First-principles data

Formula, Case, Functional, Remark, Result
amorphous InGaZnO4 of low density (4.75 g/cm³), "Zn atom (bonded to 4 O; 3.13 Å from the defect) at an O vacancy holding one H (charge +1; as H on metal; the missing O was bonded to 1 In, 1 Ga and 2 Zn; nearest metals Zn at 1.7 Å, Zn at 1.9 Å, Ga at 2.2 Å, In at 2.5 Å and Zn at 3.1 Å)", HSE06 on r2SCAN geometries, such values missed their lab check; a learned potential made the glass, C_Q (e²qQ/h) of ⁶⁷Zn 32.4 MHz
non-crystalline In-Zn oxide of metal composition In:Zn = 1:2, "Zn atom (bonded to 4 O; 3.91 Å from the defect) at interstitial H (charge -1; as a hydroxyl; nearest metals Zn at 2.3 Å, Zn at 2.4 Å, Zn at 2.5 Å, In at 2.8 Å and Zn at 3.0 Å)", r2SCAN meta-GGA, "such values missed their lab check; a learned potential made the glass; metals trap two of the electrons, and in HSE06 such forms are almost never as stable as charge +1", C_Q (e²qQ/h) of ⁶⁷Zn 23.2 MHz; η (EFG) 0.27
"amorphous multicomponent oxide with In, Ga and Zn cations in a mole ratio of 2:2:1", "Zn atom (bonded to 4 O; 3.16 Å from the defect) at interstitial H (charge -1; as H on metal; nearest metals In at 1.8 Å, In at 2.0 Å, Ga at 2.8 Å, In at 3.1 Å and Zn at 3.2 Å)", HSE06 on r2SCAN geometries, such values missed their lab check; a learned potential made the glass; usually not the lowest form at this charge, C_Q (e²qQ/h) of ⁶⁷Zn 29.4 MHz
amorphous In-Ga-Zn oxide (In:Ga:Zn = 5:1:6), "Zn atom (bonded to 3 O at 1.89 to 1.92 Å), defect-free, quenched sample 1", LAK on r2SCAN geometries, such values missed their lab check; a learned potential made the glass, C_Q (e²qQ/h) of ⁶⁷Zn 51.0 MHz